{"compound": "WMo3Ge4Si4", "space_group": "P4mm", "system": "V(Ge)⁰ (next to 5 Ge, 4 Mo and 1 W), 24-atom supercell", "method": "r²SCAN", "mean outward shift of the defect site's first shell of neighbours [Å]": -0.050, "largest shift of a host atom [Å]": 0.184}
{"compound": "KCd4P3", "space_group": "R-3m", "system": "V(K)⁰, -3% biaxial strain in the (0001) plane, 32-atom supercell", "method": "GGA-PBEsol", "mean outward shift of the defect site's first shell of neighbours [Å]": -0.034, "largest shift of a host atom [Å]": 0.123}
{"compound": "Sc5InN6", "space_group": "P2/m", "system": "V(Sc)⁰ (site 1 of 3), 24-atom supercell", "method": "GGA-PBE", "mean outward shift of the defect site's first shell of neighbours [Å]": 0.138, "largest shift of a host atom [Å]": 0.140}
{"compound": "Co2PtNi", "space_group": "Pmmm", "system": "Ni(Co)⁰, 32-atom supercell", "method": "GGA-PBEsol", "mean outward shift of the defect site's first shell of neighbours [Å]": 0.006, "largest shift of a host atom [Å]": 0.023}
{"compound": "TiH", "space_group": "Fm-3m", "system": "V(Ti)⁰, 54-atom supercell", "method": "r²SCAN", "mean outward shift of the defect site's first shell of neighbours [Å]": 0.090, "largest shift of a host atom [Å]": 0.090}
{"compound": "InGa2Al2As5", "space_group": "Cm", "system": "V(As)⁰ (next to 1 Ga and 3 In), 30-atom supercell", "method": "GGA-PBEsol", "mean outward shift of the defect site's first shell of neighbours [Å]": -0.325, "largest shift of a host atom [Å]": 0.515}
{"compound": "Na2Cu4S3", "space_group": "C2/m", "system": "V(Na)⁰ (13-fold site), 36-atom supercell", "method": "r²SCAN", "mean outward shift of the defect site's first shell of neighbours [Å]": -0.022, "largest shift of a host atom [Å]": 0.217}
{"compound": "WMoGeSi3", "space_group": "P4mm", "system": "W(Ge)⁰, 24-atom supercell", "method": "GGA-PBE", "mean outward shift of the defect site's first shell of neighbours [Å]": -0.002, "largest shift of a host atom [Å]": 0.029}
{"compound": "SnGeSi2O8", "space_group": "C2/m", "system": "V(Si)⁰, 36-atom supercell", "method": "GGA-PBEsol", "mean outward shift of the defect site's first shell of neighbours [Å]": 0.191, "largest shift of a host atom [Å]": 0.364}
{"compound": "ordered Mg0.75Zn0.25O", "space_group": "R-3m", "system": "V(Mg)⁰ (site 1 of 2), 32-atom supercell", "method": "GGA-PBE", "mean outward shift of the defect site's first shell of neighbours [Å]": 0.132, "largest shift of a host atom [Å]": 0.162}
{"compound": "defect chalcopyrite CdGa2S4", "system": "V(Cd)⁰, 35-atom supercell", "method": "GGA-PBE", "mean outward shift of the defect site's first shell of neighbours [Å]": -0.172, "largest shift of a host atom [Å]": 0.191}
{"compound": "Hf2TiCN2", "space_group": "P-3m1", "system": "V(Hf)⁰, 24-atom supercell", "method": "GGA-PBE", "mean outward shift of the defect site's first shell of neighbours [Å]": 0.089, "largest shift of a host atom [Å]": 0.125}
{"compound": "ordered MoS0.5Te1.5", "space_group": "P3m1", "system": "V(Mo)⁰ (next to 6 Te), 24-atom supercell", "method": "rev-vdW-DF2", "mean outward shift of the defect site's first shell of neighbours [Å]": -0.093, "largest shift of a host atom [Å]": 0.105}
{"compound": "ordered Sn0.5Si0.5O2", "space_group": "Cmmm", "system": "V(O)⁰ (4-fold site), 24-atom supercell", "method": "r²SCAN", "remark": "doubtful: a label or description may not fit the structure that was computed", "mean outward shift of the defect site's first shell of neighbours [Å]": -0.208, "largest shift of a host atom [Å]": 0.815}
{"compound": "WMoS2Te2", "space_group": "P-6m2", "system": "V(Mo)⁰, 24-atom supercell", "method": "rev-vdW-DF2", "mean outward shift of the defect site's first shell of neighbours [Å]": -0.085, "largest shift of a host atom [Å]": 0.087}
{"compound": "Cd6Se5Te", "space_group": "P1", "system": "V(Cd)⁰ (site 6 of 6), 24-atom supercell", "method": "r²SCAN", "mean outward shift of the defect site's first shell of neighbours [Å]": -0.174, "largest shift of a host atom [Å]": 0.315}
{"compound": "Zr2OsCu", "space_group": "P4/mmm", "system": "V(Os)⁰, 32-atom supercell", "method": "GGA-PBE", "mean outward shift of the defect site's first shell of neighbours [Å]": -0.065, "largest shift of a host atom [Å]": 0.068}
{"compound": "Ca3Ag3P2As", "space_group": "P3", "system": "V(P)⁰ (next to 6 Ag and 3 Ca), 27-atom supercell", "method": "GGA-PBEsol", "mean outward shift of the defect site's first shell of neighbours [Å]": -0.054, "largest shift of a host atom [Å]": 0.111}
{"compound": "CoC2N2S2", "space_group": "C2/m", "system": "V(S)⁰, 28-atom supercell", "method": "rVV10", "mean outward shift of the defect site's first shell of neighbours [Å]": 0.002, "largest shift of a host atom [Å]": 0.246}
{"compound": "La2Al2I", "space_group": "P63/mmc", "system": "neutral La vacancy, 40-atom cell", "method": "r²SCAN", "mean outward shift of the defect site's first shell of neighbours [Å]": 0.015, "largest shift of a host atom [Å]": 0.037}
{"compound": "RhPtCo3Al10", "space_group": "Pm", "system": "V(Co)⁰ (next to 8 Al, 1 Co and 1 Rh), 30-atom supercell", "method": "GGA-PBEsol", "mean outward shift of the defect site's first shell of neighbours [Å]": -0.004, "largest shift of a host atom [Å]": 0.081}
{"compound": "Ga2Te5", "space_group": "I4/m", "system": "V(Ga)⁰, 28-atom supercell", "method": "r²SCAN", "mean outward shift of the defect site's first shell of neighbours [Å]": 0.071, "largest shift of a host atom [Å]": 0.229}
{"compound": "TaNb2W4Al", "space_group": "P4/mmm", "system": "W(Al)⁰, 32-atom supercell", "method": "r²SCAN", "mean outward shift of the defect site's first shell of neighbours [Å]": -0.044, "largest shift of a host atom [Å]": 0.064}
{"compound": "1T-PtTe2", "system": "Te(Pt)⁰, 27-atom supercell", "method": "GGA-PBEsol", "mean outward shift of the defect site's first shell of neighbours [Å]": 0.245, "largest shift of a host atom [Å]": 0.245}
{"compound": "Pt10HgPbSi2", "space_group": "Pmmm", "system": "V(Si)⁰, 28-atom supercell", "method": "GGA-PBEsol", "mean outward shift of the defect site's first shell of neighbours [Å]": -0.081, "largest shift of a host atom [Å]": 0.087}
{"compound": "C49 HfSi2", "system": "V(Hf)⁰, 30-atom supercell", "method": "GGA-PBEsol", "mean outward shift of the defect site's first shell of neighbours [Å]": -0.126, "largest shift of a host atom [Å]": 0.216}
{"compound": "ordered W0.75Mo0.25S2", "space_group": "Pmm2", "system": "S(W)⁰ (site 2 of 3), 24-atom supercell", "method": "PBE+D3(BJ)", "mean outward shift of the defect site's first shell of neighbours [Å]": 0.014, "largest shift of a host atom [Å]": 0.064}
{"compound": "CoPtNi", "space_group": "P3m1", "system": "V(Ni)⁰, 27-atom supercell", "method": "GGA-PBEsol", "mean outward shift of the defect site's first shell of neighbours [Å]": -0.010, "largest shift of a host atom [Å]": 0.033}
{"compound": "Mo4S3Se4Te", "space_group": "Pm", "system": "V(Mo)⁰ (next to 3 S, 2 Se and 1 Te), 24-atom supercell", "method": "PBE+D3(BJ)", "mean outward shift of the defect site's first shell of neighbours [Å]": -0.002, "largest shift of a host atom [Å]": 0.666}
{"compound": "PbAs2Se2Te2", "space_group": "R-3m", "system": "V(As)⁰, 28-atom supercell", "method": "rVV10", "mean outward shift of the defect site's first shell of neighbours [Å]": 0.008, "largest shift of a host atom [Å]": 0.308}
{"compound": "LiTi3S6", "space_group": "P-3m1", "system": "V(S)⁰ (site 3 of 3), 40-atom supercell", "method": "PBE+D3(BJ)", "mean outward shift of the defect site's first shell of neighbours [Å]": 0.059, "largest shift of a host atom [Å]": 0.074}
{"compound": "HfSnS4", "space_group": "P3m1", "system": "neutral Sn vacancy, 24-atom cell", "method": "r2SCAN+D3(BJ)", "mean outward shift of the defect site's first shell of neighbours [Å]": -0.251, "largest shift of a host atom [Å]": 1.284}